Simulation summary

Within r2SCAN meta-GGA, YScZn$_6$ [P4/mmm, No. 123] is found to have a room-temperature resistivity of 17.0 micro-ohm cm.

Within HSE06 hybrid DFT, chalcopyrite AgGaTe$_2$ (applied [100]–[001] shear of +1.2%) is found to have an average nearest-neighbour interatomic distance of 2.680 Å, a shortest bond length from Ag to its first coordination sphere of 2.798 Å and a first-shell Ag bond distance (max.) of 2.801 Å.